Simulation summary

| crystal | symmetry | method | E$_f$ [eV per atom] |
|---|---|---|---|
| Ba6SSe3Te2 | C2/m | r2SCAN meta-GGA | -2.28 |